First-principles data

TlGaPAs in No. 160, As$_\text{Ga}^{0}$, 28-atom cell, μ$_{i}$ = μ$_{i}$(pure element) / DFT-PBEsol / formation energy E$_{f}$ 1.8 eV